DFT results

Q: What does r2SCAN meta-GGA give for Ag₄BaHf [Pmma]?
A: The density is 8.37 g/cm³, the energy above competing phases is 25 meV/atom, the cohesive energy is 3.48 eV/atom and the states at Fermi level is 0.41 per eV per atom.

Q: What does r2SCAN meta-GGA give for Ba₄IrO₈ [P2₁/m]?
A: The density is 6.95 g/cm³ and the cohesive energy is 5.12 eV/atom.

Q: What does r2SCAN meta-GGA give for As₂O₅PtSr [Pnma]?
A: The density is 6.14 g/cm³, the energy above competing phases is 8 meV/atom and the cohesive energy is 4.80 eV/atom.

Q: What does r²SCAN+rVV10 give for Sc₃Te₆Y [Fdd2]?
A: The density is 5.33 g/cm³ and the cohesive energy is 4.69 eV/atom.

Task: estimate the r2SCAN meta-GGA result for Cd₃N₄Ti₅ [P6₃/mmc].
Answer: density 6.82 g/cm³, energy above competing phases 20 meV/atom, cohesive energy 5.16 eV/atom and states at Fermi level 0.51 per eV per atom

Q: What does r2SCAN meta-GGA give for HfCrSn2 [Pmmm]?
A: The density is 9.31 g/cm³, the energy above competing phases is 172 meV/atom, the cohesive energy is 4.12 eV/atom and the states at Fermi level is 0.36 per eV per atom.

Task: estimate the r2SCAN meta-GGA result for YFeScCrN4 [C2/m].
Answer: density 5.65 g/cm³, energy above competing phases 34 meV/atom and cohesive energy 5.69 eV/atom

Q: What does r²SCAN+rVV10 give for MnMoRh₆ [P-6m2]?
A: The density is 11.60 g/cm³, the energy above competing phases is 21 meV/atom, the cohesive energy is 5.79 eV/atom and the states at Fermi level is 0.69 per eV per atom.

Task: estimate the r2SCAN meta-GGA result for MgMnTa₂ [P4/nmm].
Answer: density 10.61 g/cm³, energy above competing phases 32 meV/atom, cohesive energy 5.25 eV/atom and states at Fermi level 0.40 per eV per atom

Task: estimate the r2SCAN meta-GGA result for B₃Fe₆Re [P6₃mc].
Answer: density 9.16 g/cm³, cohesive energy 5.54 eV/atom and states at Fermi level 0.427 per eV per atom

Q: What does r2SCAN meta-GGA give for Ir₅Mn₈Ti [Cmmm]?
A: The density is 12.34 g/cm³, the energy above competing phases is 24 meV/atom, the cohesive energy is 5.20 eV/atom and the states at Fermi level is 0.39 per eV per atom.

In experiments on SrO2 (tetragonal, I4/mmm), the density is 4.7 g/cm³.
Q: What does r2SCAN meta-GGA give for strontium peroxide (SrO₂) [P1]?
A: The density is 4.33 g/cm³, the energy above competing phases is 238 meV/atom and the cohesive energy is 4.35 eV/atom.